Computed values

[LAK on r2SCAN geometries] α-Ga2O3 (R-3c) with Sn on 1.56% of the Ga sites (6.5×10²⁰ cm⁻³), periodic array of neutral dopants, at the undoped r2SCAN lattice, no spin-orbit coupling (remark: not checked against measurements): v_doped/v_undoped (band velocity at the Fermi surface, supercell folding corrected) = 0.99, unfolded spectral weight at the Fermi wave vector k_F = 97 %, contribution of tin orbitals to the band on the Fermi surface (FS) = 3.2 %, projection of the pristine host band onto the atom the dopant replaces, at the Fermi surface = 0.9 %
[HSE06 on r2SCAN geometries] cubic BN (F-43m) with O on 3.12% of the N sites (2.7×10²¹ cm⁻³), periodic array of neutral dopants, at the undoped r2SCAN lattice, no spin-orbit coupling (remark: not checked against measurements; the mass is rough, as the band is strongly mixed): v_doped/v_undoped (band velocity at the Fermi surface, supercell folding corrected) = 0.99
[DFT (r2SCAN)] Mo-substituted In₂O₃ (Ia-3, 1.56% of In atoms replaced, dopant density 4.8×10²⁰ cm⁻³), neutral dopant in a periodic supercell, site coordinated by 6 O, undoped r2SCAN lattice parameters, site symmetry -3, without SOC (remark: not checked against measurements; another form is close in energy, and other methods may prefer it; dopant states pin the Fermi level, so the carrier count is an estimate): band velocity relative to the undoped band's (corrected for the array's band folding, conduction band, at the level that 0.5 electrons per dopant would reach) = 0.95, spectral weight kept by the unfolded band (conduction band, at the level that 0.5 electrons per dopant would reach) = 93 %, share of the band on Mo (conduction band, at the level that 0.5 electrons per dopant would reach) = 4.3 %, share of the band on the replaced atom before doping (conduction band, at the level that 0.5 electrons per dopant would reach) = 1.0 %
[TASK on r2SCAN geometries] Ti-doped Ge (Fd-3m, 3.4×10²⁰ cm⁻³, 0.781 at.% substitutional Ti), periodic charge-neutral doping, pristine r2SCAN lattice constants, SOC not included, using the L-valley conduction band edge (remark: not checked against measurements): doped-to-undoped conduction band velocity ratio at the filling level for one electron per dopant, corrected for supercell band folding = 0.69, unfolded conduction-band spectral weight at the Fermi level expected for one electron per dopant = 86 %, titanium admixture in the conduction band at the level reached if each dopant gave one electron = 14 %, wavefunction weight of the undoped conduction band on the replaced atom, at the nominal Fermi level for one electron per impurity atom = 0.8 %
[DFT (r2SCAN)] GaAs (F-43m) with Sn on 1.56% of the As sites (3.4×10²⁰ cm⁻³), periodic array of neutral dopants, at the undoped r2SCAN lattice, no spin-orbit coupling (remark: not checked against measurements; its carriers are neither clearly free nor bound): relative valence-band velocity after folding correction, at a hole filling of one per dopant = 0.88, surviving spectral weight of the unfolded band (VB, at the energy for 1 hole/dopant) = 62 %, fraction of valence-band states on Sn at the Fermi energy set by one hole per dopant = 13 %, share of the band on the replaced atom before doping, valence band, at the level that one hole per dopant would reach = 1.1 %
[LAK on r2SCAN geometries] cubic BN (F-43m) doped with Si on 1.56% of the N sites (1.3×10²¹ cm⁻³), periodic impurity array (q = 0), undoped r2SCAN latt. params., site sym. 3m, w/o SOC (remark: not checked against measurements; another form is close in energy, and other methods may prefer it): relative valence-band velocity after folding correction, at a hole filling of one per dopant = 0.82, surviving spectral weight of the unfolded band (VB, at the energy for 1 hole/dopant) = 82 %, fraction of valence-band states on Si at the Fermi energy set by one hole per dopant = 0.9 %, share of the band on the replaced atom before doping, valence band, at the level that one hole per dopant would reach = 1.3 %
[TASK on r2SCAN geometries] GaSb (F-43m) at a substitutional Bi doping level of 5.5×10²⁰ cm⁻³ (Sb-site dopant fraction x = 3.12%), periodically repeated neutral impurity, at the pure host's r2SCAN+rVV10 lattice constants, SOC not included (remark: not checked against measurements): doped-to-undoped conduction band velocity ratio at the filling level for one electron per dopant, corrected for supercell band folding = 1.01, unfolded conduction-band spectral weight at the Fermi level expected for one electron per dopant = 99 %, bismuth admixture in the conduction band at the level reached if each dopant gave one electron = 1.7 %, wavefunction weight of the undoped conduction band on the replaced atom, at the nominal Fermi level for one electron per impurity atom = 1.6 %
[TASK on r2SCAN geometries] ZnO (hexagonal, P63mc) with 6.25% Hf occupancy on the Zn site (2.6×10²¹ cm⁻³), periodic impurity array (q = 0), undoped r2SCAN latt. params., site sym. 3m, w/o SOC (remark: not checked against measurements; another form is close in energy, and other methods may prefer it): v_doped/v_undoped (band velocity at the Fermi surface, supercell folding corrected) = 0.91, unfolded spectral weight at the Fermi wave vector k_F = 73 %, contribution of hafnium orbitals to the band on the Fermi surface (FS) = 4.0 %, projection of the pristine host band onto the atom the dopant replaces, at the Fermi surface = 2.6 %
[LAK on r2SCAN geometries] InSb (F-43m) at a substitutional C doping level of 4.5×10²⁰ cm⁻³ (Sb-site dopant fraction x = 3.12%), periodically repeated neutral impurity, at the pure host's r2SCAN+rVV10 lattice constants, SOC not included (remark: not checked against measurements): v_doped/v_undoped (band velocity at the Fermi surface, supercell folding corrected) = 0.96, unfolded spectral weight at the Fermi wave vector k_F = 93 %, contribution of carbon orbitals to the band on the Fermi surface (FS) = 0.8 %, projection of the pristine host band onto the atom the dopant replaces, at the Fermi surface = 2.4 %
[DFT (r2SCAN)] rutile GeO2 (P42/mnm) with Ti on 2.08% of the Ge sites (7.5×10²⁰ cm⁻³), periodic array of neutral dopants, at the undoped r2SCAN lattice, no spin-orbit coupling (remark: not checked against measurements): doped-to-undoped conduction band velocity ratio at the filling level for one electron per dopant, corrected for supercell band folding = 0.97, unfolded conduction-band spectral weight at the Fermi level expected for one electron per dopant = 97 %, titanium admixture in the conduction band at the level reached if each dopant gave one electron = 0.4 %, wavefunction weight of the undoped conduction band on the replaced atom, at the nominal Fermi level for one electron per impurity atom = 1.2 %
[DFT (r2SCAN)] Te-doped AlP (F-43m, 6.25% of P sites substituted, 1.5×10²¹ cm⁻³), regularly spaced neutral dopants, constrained to the pristine r2SCAN cell, no SO coupling (remark: not checked against measurements): v_doped/v_undoped (band velocity at the Fermi surface, supercell folding corrected) = 1.04, unfolded spectral weight at the Fermi wave vector k_F = 89 %, contribution of tellurium orbitals to the band on the Fermi surface (FS) = 4.6 %, projection of the pristine host band onto the atom the dopant replaces, at the Fermi surface = 2.7 %
[DFT (r2SCAN)] GaSb (F-43m) at a substitutional B doping level of 5.5×10²⁰ cm⁻³ (Ga-site dopant fraction x = 3.12%), periodically repeated neutral impurity, at the pure host's r2SCAN+rVV10 lattice constants, SOC not included (remark: not checked against measurements): doped-to-undoped conduction band velocity ratio at the filling level for one electron per dopant, corrected for supercell band folding = 0.98, unfolded conduction-band spectral weight at the Fermi level expected for one electron per dopant = 89 %, boron admixture in the conduction band at the level reached if each dopant gave one electron = 3.1 %, wavefunction weight of the undoped conduction band on the replaced atom, at the nominal Fermi level for one electron per impurity atom = 1.5 %
[HSE06 on r2SCAN geometries] Mn-doped Si (Fd-3m, 7.7×10²⁰ cm⁻³, 1.56 at.% substitutional Mn), periodic impurity array (q = 0), undoped r2SCAN latt. params., site sym. -43m, w/o SOC (remark: not checked against measurements): doped-to-undoped conduction band velocity ratio at the filling level for one electron per dopant, corrected for supercell band folding = 0.98, unfolded conduction-band spectral weight at the Fermi level expected for one electron per dopant = 91 %, manganese admixture in the conduction band at the level reached if each dopant gave one electron = 5.3 %, wavefunction weight of the undoped conduction band on the replaced atom, at the nominal Fermi level for one electron per impurity atom = 1.6 %
[TASK on r2SCAN geometries] InSb (F-43m) at a substitutional Be doping level of 4.5×10²⁰ cm⁻³ (In-site dopant fraction x = 3.12%), periodically repeated neutral impurity, at the pure host's r2SCAN+rVV10 lattice constants, SOC not included (remark: not checked against measurements): v_doped/v_undoped (band velocity at the Fermi surface, supercell folding corrected) = 0.98, unfolded spectral weight at the Fermi wave vector k_F = 98 %, contribution of beryllium orbitals to the band on the Fermi surface (FS) = 0.3 %, projection of the pristine host band onto the atom the dopant replaces, at the Fermi surface = 0.6 %
[LAK on r2SCAN geometries] InAs (F-43m) with Al on 1.56% of the In sites (2.8×10²⁰ cm⁻³), periodic array of neutral dopants, at the undoped r2SCAN+rVV10 lattice, no spin-orbit coupling (remark: not checked against measurements): doped-to-undoped conduction band velocity ratio at the filling level for one electron per dopant, corrected for supercell band folding = 1, unfolded conduction-band spectral weight at the Fermi level expected for one electron per dopant = 100 %, aluminum admixture in the conduction band at the level reached if each dopant gave one electron = 0.6 %, wavefunction weight of the undoped conduction band on the replaced atom, at the nominal Fermi level for one electron per impurity atom = 0.9 %
[LAK on r2SCAN geometries] α-phase Ga₂O₃ (space group R-3c) with 6.25% of the Ga atoms replaced by Ta (2.6×10²¹ cm⁻³), regularly spaced neutral dopants, constrained to the pristine r2SCAN cell, no SO coupling (remark: not checked against measurements; dopant states pin the Fermi level, so the carrier count is an estimate): band velocity relative to the undoped band's (corrected for the array's band folding, conduction band, at the level that 0.5 electrons per dopant would reach) = 0.93, spectral weight kept by the unfolded band (conduction band, at the level that 0.5 electrons per dopant would reach) = 91 %, share of the band on Ta (conduction band, at the level that 0.5 electrons per dopant would reach) = 4.6 %, share of the band on the replaced atom before doping (conduction band, at the level that 0.5 electrons per dopant would reach) = 3.3 %